DFT results

crystal, space group, case, functional, magnetization M [μB per atom], experiment
La2Mn3Ir3Ge4, P2/m, +1.5% biaxial strain in the (001) plane, PBEsol, 0.6, -
TiVO4, P21/c, -, LDA, 0.2, -
gamma′-Fe4C, -, -, r2SCAN, 2.1, -
NaFeS2O8, P-3m1, -, PBE+U, 0.0, -
MnFePtNi9, Amm2, -1.2% biaxial strain in the (001) plane, PBEsol, 0.9, -
La2RuAlO6, P4/mmm, -, PBE, 0.1, -
Mn2GaAl2Pb, P4mm, on the lattice of Mn2GaAl2Ge, r2SCAN+rVV10, 0.7, -
CsCr2O6, Fd-3m, -, PBE, 0.1, -
inverse spinel Co2SnO4, Imma, -, PBE+U, 0.0, -
Fe3Co5, Pmm2, -, PBE, 2.1, -
Cu2CoF4, P4122, -, PBE+U, 0.0, -
L12 PtNi3, Pm-3m, on the lattice of PtCu3, r2SCAN, 0.7, "unstrained PtNi3 (Cu3Au type (L1_2), ordered, Pm-3m): saturation moment per atom 0.38 μB (annealed, ordered; extrapolated to 0 K)"
Fe2CoPd, Cmcm, -, PBEsol, 1.8, -
BiVSe4, P-6m2, -, optB88-vdW, 0.2, -
CoPd2Pt, P2/m, -, optB88-vdW, 0.7, -
Pr2TiAlO6, R-3, -, LAK, 0.5, -